Calculated properties

At the r2SCAN ΔSCF with a full core hole level, the +1%-strained H₃CO–Si–Si–CH₃ dimer configuration shows a ΔE_B(Si 2p) of the right atom of 0.23 eV.

At the r2SCAN meta-GGA level, PuHfNi₂ (space group Amm2, No. 38) shows an E_f of -0.29 eV atom⁻¹.